DFT results

Task: estimate the HSE06 hybrid DFT result for the complex formed by substitutional niobium on the hafnium site and substitutional yttrium on the hafnium site (NbHf–YHf) in monoclinic hafnium dioxide (P2<sub>1</sub>/c) (charge +1, spin 1/2, about C1 symmetry, nucleus: O with 3 Hf at 2.06 to 2.17 Å, 2.62 Å from the atom with the most spin).
Answer: ¹⁷O isotropic hyperfine coupling constant -15.4 MHz, ¹⁷O dipolar hyperfine coupling T (A∥ = a<sub>iso</sub> + 2T) -15.2 MHz, e²qQ/h for ¹⁷O -1.33 MHz, quadrupolar asymmetry parameter η<sub>Q</sub> 0.81, net spin within the atom's Voronoi cell 0.089 electrons and s-projected spin magnetization within the atom's PAW sphere 0.003 electrons

Task: estimate the r²SCAN on HSE06 geometries result for substitutional cobalt on the hafnium site (CoHf) in ordered Hf<sub>0.5</sub>Zr<sub>0.5</sub>O<sub>2</sub> (Pc) (polar orthorhombic phase, Hf and Zr in alternate (001) planes, charge -2, spin 3/2, about C1 symmetry, nucleus: O with 2 Zr at 2.11 to 2.21 Å, 1 Co at 2.14 Å and 1 Hf at 2.19 Å, 2.14 Å from the atom with the most spin) (remark: in a test radical the isotropic part was over 25% off the all-electron value).
Answer: ¹⁷O isotropic hyperfine coupling constant -11.9 MHz and ¹⁷O dipolar hyperfine coupling T (A∥ = a<sub>iso</sub> + 2T) -2.50 MHz

Task: estimate the HSE06 hybrid DFT result for B on Si's site next to a vacancy of O in HfSiO4 (I41/amd) (charge +2, spin 1/2, about Cs symmetry, nucleus: O with 1 B at 1.34 Å and 2 Hf at 2.19 to 2.31 Å, 2.39 Å from the atom with the most spin, mean of 2 alike).
Answer: ¹⁷O isotropic hyperfine coupling constant -4.63 MHz, ¹⁷O dipolar hyperfine coupling T (A∥ = a<sub>iso</sub> + 2T) -11.7 MHz, e²qQ/h for ¹⁷O -3.22 MHz, quadrupolar asymmetry parameter η<sub>Q</sub> 0.40, net spin within the atom's Voronoi cell 0.065 electrons and s-projected spin magnetization within the atom's PAW sphere 0.001 electrons

Q: What does DD-PBE0 on HSE06 geometries give for substitutional sulfur on the oxygen site (SO) in monoclinic zirconium oxide (P2<sub>1</sub>/c) (charge -1, spin 1/2, on the O site with 3 Zr at a mean 2.09 Å, about C1 symmetry, nucleus: O with 4 Zr at 2.15 to 2.28 Å, 3.82 Å from the atom with the most spin)?
A: The ¹⁷O isotropic hyperfine coupling constant is -0.44 MHz, the ¹⁷O dipolar hyperfine coupling T (A∥ = a<sub>iso</sub> + 2T) is -2.24 MHz, the e²qQ/h for ¹⁷O is -0.51 MHz and the net spin within the atom's Voronoi cell is 0.021 electrons.